cesium strontium zinc fluoride Cs2SrZn3F12 (space group R-3m, no. 166) | r2SCAN | μ_0M: 0.080 T | spin polarisation at the Fermi level: -100 %
mercury cobalt bromide HgCoBr4 (space group P-42c, no. 112) | r2SCAN+U+rVV10 | μ_0M: 0.19 T
cesium copper mercury fluoride Cs2CuHgF6 (space group I4/mmm, no. 139) | r2SCAN | μ_0M: 0.066 T
IO6RbRh (space group P312, no. 149) | r2SCAN | μ_0M: 0.079 T